DFT results

polar o-phase (Pca21) Hf0.5Zr0.5O2 (011) film with 8 layers of metal ions and vacuum on both sides, polar axis c, Hf and Zr in alternate planes, with 1 × (O replaced by N on the positive face and O replaced by F on the negative face) per 37 Å² cell | PBEsol on r2SCAN+rVV10 geometries (remark: not checked against measurements; rough, as the bare film leaves this phase) | energy change from the bare film (per pair of charges put on the faces, taking up HF and NH3 and giving off H2O, negative if favorable): 1.780 eV
polar o-phase (Pca21) ZrO2 (100) film with 2 layers of metal ions and vacuum on both sides, polar along c, each face carrying 2 × 2 F in place of 2 O per 26 Å² | one-shot HSE06 on r2SCAN+rVV10 orbitals and geometries (remark: not checked against measurements; rough, as the bare film leaves this phase) | energy of the exchange reaction between the bare film and HF, evolving H2O, per O replaced by 2 F (negative if exothermic): -1.849 eV
isolated slab with 8 metal-atom layers built from bulk P42/nmc HfO2 in the (100) orientation, indices for (a, b, c) = (3.6, 3.6, 5.2) Å, 3 H2O(ads) per 37 Å² on each side | LDA on r2SCAN+rVV10 geometries (remark: the same calculation in r2SCAN+rVV10 missed its lab check; it may have no barrier to the lower form; rough, as the bare film leaves this phase; only metastable) | total-energy change on adsorption per H2O added to the pristine slab (negative if stabilizing): -1.553 eV